DFT results

According to DFT-LDA, YRuIn5 (P4/mmm) has a near-Fermi-level density of states (DOS, window half-width ≈ 0.2 eV) of 0.405 states/eV per atom.
At the GFN1-xTB (tight binding) level, tetragonal C2Ge7Sn (I-4m2, no. 119) (-0.75% uniaxial strain parallel to [100]) shows a near-Fermi-level density of states (DOS, window half-width ≈ 0.2 eV) of 0.198 states/eV per atom, a strain energy of -0.256 meV per atom and a uniaxial stress (tension positive) of 0.058 GPa.
According to r2SCAN meta-GGA, SrGaB2O6 (R-3) has a near-Fermi-level density of states (DOS, window half-width ≈ 0.2 eV) of 0.718 states/eV per atom.
At the r2SCAN meta-GGA level, trigonal Mn2Pt5Co intermetallic (P3m1, no. 156) (biaxial ε∥ = +1.5%, (0001) plane) shows a near-Fermi-level density of states (DOS, window half-width ≈ 0.2 eV) of 0.651 states/eV per atom, a spin polarization ratio near the Fermi energy of 11.94 % and a maximum local spin moment of 4.007 Bohr magnetons.
According to MVS, tetragonal Ag2NiAu intermetallic (P4/mmm, no. 123) (at p = 1.5 GPa) (remark: doubtful: the average over energy may be far from the value at the Fermi level itself, and can even change the other way) has a near-Fermi-level density of states (DOS, window half-width ≈ 0.2 eV) of 0.597 states/eV per atom.
According to HSE06 hybrid DFT, ErCoC (P42/mmc) has a near-Fermi-level density of states (DOS, window half-width ≈ 0.2 eV) of 0.208 states/eV per atom, a spin polarization ratio near the Fermi energy of 24.88 % and a maximum local spin moment of 2.971 Bohr magnetons.
According to rVV10, trigonal titanium molybdenum rhenium sulfide (TiMoReS6) (P3m1, no. 156) (at p = 4 GPa) has a near-Fermi-level density of states (DOS, window half-width ≈ 0.2 eV) of 0.444 states/eV per atom, a spin polarization ratio near the Fermi energy of 36.87 % and a maximum local spin moment of 0.345 Bohr magnetons.
At the r2SCAN meta-GGA level, tetragonal Pt5Sn2 intermetallic (P4/mmm, no. 123) (+1% uniaxial strain parallel to [110]) shows a near-Fermi-level density of states (DOS, window half-width ≈ 0.2 eV) of 0.197 states/eV per atom, a strain energy of 1.096 meV per atom and a uniaxial stress (tension positive) of 1.815 GPa.
At the GGA-PBEsol level, rhombohedral Cd3Se3Sn2Te2 (R-3m, no. 166) (lattice fixed to that of Sn2Ge3Se3Te2) shows a near-Fermi-level density of states (DOS, window half-width ≈ 0.2 eV) of 0.229 states/eV per atom.
At the GGA-PBEsol level, orthorhombic barium iron oxide (Ba2Fe3O5) (Immm, no. 71) shows a near-Fermi-level density of states (DOS, window half-width ≈ 0.2 eV) of 0.581 states/eV per atom, a spin polarization ratio near the Fermi energy of -82.50 % and a maximum local spin moment of 3.474 Bohr magnetons.
According to GGA-PBEsol, tetragonal Ag4Mg5Tl intermetallic (P4/mmm, no. 123) (lattice fixed to that of Ag4Mg5Al) has a near-Fermi-level density of states (DOS, window half-width ≈ 0.2 eV) of 0.278 states/eV per atom.
At the DFT-LDA level, cubic Li2PdAl intermetallic (F-43m, no. 216) shows a near-Fermi-level density of states (DOS, window half-width ≈ 0.2 eV) of 0.368 states/eV per atom, an average band velocity magnitude at EF of 8.488 10⁵ m/s, a G_VRH of 34.51 GPa, a VRH Young's modulus of 90.29 GPa, a C11 of 99.46 GPa and a C12 of 67.99 GPa.